scandium titanium tin nitride ScTiSnN (space group P63mc), (11-20) surface, 7.9 Å film / DFT (r2SCAN) / average nearest-neighbour interatomic distance: 2.239 Å / height difference between the highest and lowest nuclei in the film: 6.737 Å / shortest interatomic distance d_min: 1.947 Å
intermetallic Fe6Ga (space group R-3m), (10-11) surface, 10.2 Å film / DFT (r2SCAN) / average nearest-neighbour interatomic distance: 2.381 Å / height difference between the highest and lowest nuclei in the film: 9.514 Å / shortest interatomic distance d_min: 2.311 Å
SnSi6C (space group Cm), (010) surface, 7.3 Å film / DFT (r2SCAN) / average nearest-neighbour interatomic distance: 2.120 Å / height difference between the highest and lowest nuclei in the film: 6.348 Å / shortest interatomic distance d_min: 1.788 Å
intermetallic ZrNbGa (space group I4/mmm), (100) surface, 5.7 Å film / DFT (r2SCAN) / average nearest-neighbour interatomic distance: 2.721 Å / height difference between the highest and lowest nuclei in the film: 3.861 Å / shortest interatomic distance d_min: 2.665 Å
nickel silicide Ni7Si3 (space group C2/m), (100) surface, 17.9 Å film / DFT (r2SCAN) / average nearest-neighbour interatomic distance: 2.312 Å / height difference between the highest and lowest nuclei in the film: 16.48 Å / shortest interatomic distance d_min: 2.273 Å
intermetallic Co2Pt2NiAl, (010)-cut slab, about 7 Å thick (on the ordered crystal's own axes), with Ru for the outermost Al / DFT-PBEsol / average nearest-neighbour interatomic distance: 2.487 Å / vertical distance between the top and bottom atoms: 5.543 Å / distance from a substituted site to the nearest host atom in the film: 2.536 Å
magnesium hafnium nitride MgHf4N5, (001)-cut slab, about 9 Å thick ({100} on the underlying cubic axes), with Cd for the outermost Mg / DFT-PBEsol / average nearest-neighbour interatomic distance: 2.186 Å / vertical distance between the top and bottom atoms: 10.24 Å / distance from a substituted site to the nearest host atom in the film: 3.011 Å
alpha-SnO, ultrathin sheet, 3 layers / r2SCAN+D3(BJ) / average nearest-neighbour interatomic distance: 2.222 Å / vertical distance between the top and bottom atoms: 12.01 Å / mean interlayer distance: 4.836 Å
intermetallic SrYGa4 (space group I-4m2), (100) surface, 4.2 Å film / DFT (r2SCAN) / average nearest-neighbour interatomic distance: 2.681 Å / height difference between the highest and lowest nuclei in the film: 2.992 Å / shortest interatomic distance d_min: 2.451 Å
intermetallic MnFe2Co, (11-20)-cut slab, about 7 Å thick, with Pd for the outermost Mn / DFT-PBEsol (remark: doubtful) / average nearest-neighbour interatomic distance: 2.373 Å / vertical distance between the top and bottom atoms: 6.701 Å / distance from a substituted site to the nearest host atom in the film: 2.524 Å
nickel telluride NiTe (space group I4/m), (100) surface, 9.0 Å film / DFT (r2SCAN) / average nearest-neighbour interatomic distance: 2.490 Å / height difference between the highest and lowest nuclei in the film: 7.432 Å / shortest interatomic distance d_min: 2.423 Å
Pd2Te3, (10-10) film, about 11 Å thick, with S for the outermost Te / DFT-PBEsol / average nearest-neighbour interatomic distance: 2.583 Å / vertical distance between the top and bottom atoms: 8.458 Å / distance from a substituted site to the nearest host atom in the film: 2.474 Å
intermetallic BaNi3 (space group R-3m), (10-10) surface, 11.7 Å film / DFT (r2SCAN) / average nearest-neighbour interatomic distance: 2.447 Å / height difference between the highest and lowest nuclei in the film: 10.85 Å / shortest interatomic distance d_min: 2.255 Å
Sc4Ge2O (space group I4/mmm), (100) surface, 6.2 Å film / DFT (r2SCAN) / average nearest-neighbour interatomic distance: 2.431 Å / height difference between the highest and lowest nuclei in the film: 4.523 Å / shortest interatomic distance d_min: 2.075 Å
Sn3AsTe2 (space group I4/mmm), (110) surface, 12.1 Å film / DFT (r2SCAN) / average nearest-neighbour interatomic distance: 2.873 Å / height difference between the highest and lowest nuclei in the film: 9.566 Å / shortest interatomic distance d_min: 2.751 Å
intermetallic Sc6RuCo (space group I4/mmm), (100) surface, 8.9 Å film / DFT-PBEsol / average nearest-neighbour interatomic distance: 2.709 Å / height difference between the highest and lowest nuclei in the film: 6.687 Å / shortest interatomic distance d_min: 2.482 Å